Computed values

Ni<sub>2</sub>TaW<sub>5</sub> in #115 | PET-OMat-S (machine-learned potential) | C<sub>44</sub> 71.98 GPa | Voigt-Reuss-Hill Poisson ratio ν<sub>VRH</sub> 0.317 | speed of sound (longitudinal, polycrystalline) 4.956 km/s | transverse acoustic velocity v<sub>T</sub> in polycrystalline form 2.566 km/s | Θ<sub>D</sub> (elastic) 345.6 K
FeSi5 in I4/mcm, on the lattice of FeGa5 | GGA-PBEsol | C<sub>44</sub> -4.77 GPa | highest spin magnetic moment among all atomic sites 1.131 μB
NiAg<sub>9</sub>Ta<sub>2</sub> in #123 | SevenNet-0 (machine-learned potential) (remark: doubtful: it relaxed to a cell whose proportions differ from the given one's by over 8%) | C<sub>44</sub> 32.48 GPa | Voigt-Reuss-Hill Poisson ratio ν<sub>VRH</sub> 0.416 | speed of sound (longitudinal, polycrystalline) 3.480 km/s | transverse acoustic velocity v<sub>T</sub> in polycrystalline form 1.319 km/s | Θ<sub>D</sub> (elastic) 171.4 K
TlNa<sub>2</sub>PO<sub>4</sub> in #121 | SevenNet-l3i5 (machine-learned potential) | C<sub>44</sub> 16.32 GPa | Voigt-Reuss-Hill Poisson ratio ν<sub>VRH</sub> 0.344 | speed of sound (longitudinal, polycrystalline) 3.859 km/s | transverse acoustic velocity v<sub>T</sub> in polycrystalline form 1.881 km/s | Θ<sub>D</sub> (elastic) 253.4 K
BaGa2PbO6 in R-3 | SevenNet-0 (machine-learned potential) | C<sub>44</sub> 23.06 GPa | Voigt-Reuss-Hill Poisson ratio ν<sub>VRH</sub> 0.326 | speed of sound (longitudinal, polycrystalline) 4.747 km/s | transverse acoustic velocity v<sub>T</sub> in polycrystalline form 2.410 km/s | Θ<sub>D</sub> (elastic) 318.3 K
Ni<sub>3</sub>CoFe<sub>6</sub> in #99 | MEAM (force field) | C<sub>44</sub> 83.83 GPa | Voigt-Reuss-Hill Poisson ratio ν<sub>VRH</sub> 0.351 | speed of sound (longitudinal, polycrystalline) 5.675 km/s | transverse acoustic velocity v<sub>T</sub> in polycrystalline form 2.717 km/s | Θ<sub>D</sub> (elastic) 402.5 K
Cd3Al2Se6 in R3 | MACE-MPA-0 (machine-learned potential) | C<sub>44</sub> 13.06 GPa | Voigt-Reuss-Hill Poisson ratio ν<sub>VRH</sub> 0.298 | speed of sound (longitudinal, polycrystalline) 3.322 km/s | transverse acoustic velocity v<sub>T</sub> in polycrystalline form 1.782 km/s | Θ<sub>D</sub> (elastic) 193.2 K
InMoTiC in #186 | SevenNet-0 (machine-learned potential) | C<sub>44</sub> 55.55 GPa | Voigt-Reuss-Hill Poisson ratio ν<sub>VRH</sub> 0.331 | speed of sound (longitudinal, polycrystalline) 5.627 km/s | transverse acoustic velocity v<sub>T</sub> in polycrystalline form 2.827 km/s | Θ<sub>D</sub> (elastic) 382.4 K
Mo<sub>5</sub>Ta<sub>2</sub> in #139 | SevenNet-l3i5 (machine-learned potential) | C<sub>44</sub> 45.23 GPa | Voigt-Reuss-Hill Poisson ratio ν<sub>VRH</sub> 0.409 | speed of sound (longitudinal, polycrystalline) 5.074 km/s | transverse acoustic velocity v<sub>T</sub> in polycrystalline form 1.992 km/s | Θ<sub>D</sub> (elastic) 264.2 K
In<sub>2</sub>CaGeCl<sub>6</sub> in #146 | PET-OMAD-S (machine-learned potential) | C<sub>44</sub> 12.82 GPa | Voigt-Reuss-Hill Poisson ratio ν<sub>VRH</sub> 0.340 | speed of sound (longitudinal, polycrystalline) 3.263 km/s | transverse acoustic velocity v<sub>T</sub> in polycrystalline form 1.608 km/s | Θ<sub>D</sub> (elastic) 176.4 K
Hg<sub>2</sub>STe in #122 | Stillinger-Weber (force field) | C<sub>44</sub> 19.31 GPa | Voigt-Reuss-Hill Poisson ratio ν<sub>VRH</sub> 0.354 | speed of sound (longitudinal, polycrystalline) 3.044 km/s | transverse acoustic velocity v<sub>T</sub> in polycrystalline form 1.445 km/s | Θ<sub>D</sub> (elastic) 157.5 K
Ta<sub>2</sub>SC in #194 | PET-MAD-S 1.6 (machine-learned potential) | C<sub>44</sub> 118.4 GPa | Voigt-Reuss-Hill Poisson ratio ν<sub>VRH</sub> 0.275 | speed of sound (longitudinal, polycrystalline) 5.151 km/s | transverse acoustic velocity v<sub>T</sub> in polycrystalline form 2.868 km/s | Θ<sub>D</sub> (elastic) 397.8 K